First-principles data

[DFT (r2SCAN)] Pd at the symmetric [1-210] tilt grain boundary with (10-12) boundary plane in hcp Ru, substituting on the most open Ru site, one solute atom per 0.69 nm² (remark: this method missed its lab check): energy change on moving the solute from a substitutional site in bulk Ru to the segregation site = -0.33 eV